Calculated properties

intermetallic TaRuPd2 in P4/mmm, No. 123 by DFT (r2SCAN) -> ΔEf -0.4 eV per atom
intermetallic Ba3Pt8Sn in R3m, No. 160 by DFT (r2SCAN) -> ΔEf -0.7 eV per atom
Tm3Ru2Ge3 (thulium ruthenium germanide) in Cmcm, No. 63 by DFT (r2SCAN) -> ΔEf -0.9 eV per atom
ScZnGe2 in I4/mmm by DFT (r2SCAN) -> ΔEf -0.4 eV per atom
LiCe2CuO2Se2 in P-4m2, No. 115 by DFT (r2SCAN) -> ΔEf -2.4 eV per atom
Ca2H3I in P-3m1, No. 164 by DFT (r2SCAN) -> ΔEf -0.9 eV per atom
Zn2Co3O8 (zinc cobalt oxide) in P63mc, No. 186 by r²SCAN+U -> ΔEf -1.2 eV per atom
Dy2Sb5 (dysprosium antimonide) in P21/m, No. 11 by r²SCAN+rVV10 -> ΔEf -0.8 eV per atom
NaUIBr4 in C2/m by r²SCAN+U -> ΔEf -1.5 eV per atom
intermetallic Sr2NiCuGa2 in Ibam, No. 72 by DFT (r2SCAN) -> ΔEf -0.3 eV per atom
intermetallic Y2Fe2Al in Immm, No. 71 by DFT (r2SCAN) -> ΔEf -0.1 eV per atom
Rb6Ge2O7 in P21/c, No. 14 by DFT (r2SCAN) -> ΔEf -1.8 eV per atom
LaMn4O(BO3)3 in Cm, No. 8 by r²SCAN+U -> ΔEf -2.6 eV per atom
Ba4LaTi5O15 (barium lanthanum titanium oxide) in C2/m, No. 12 by r²SCAN+U -> ΔEf -3.5 eV per atom
Cs6HoS4 (cesium holmium sulfide) in P63mc, No. 186 by r²SCAN+rVV10 -> ΔEf -1.5 eV per atom
Pt6GaGe (platinum gallium germanide) in I-42m, No. 121 by DFT (r2SCAN) -> ΔEf -0.4 eV per atom